## LaPN₂ [C2/c]
r2SCAN results
V/N: 17.5 Å3/atom

## Sc-Nb-Ni-Sn compound ScNbNi₂Sn₂ [R3m]
DD-RSH-CAM with spin-orbit coupling results
calculated DD-RSH-CAM minimum direct gap minus fundamental gap: 0.61 eV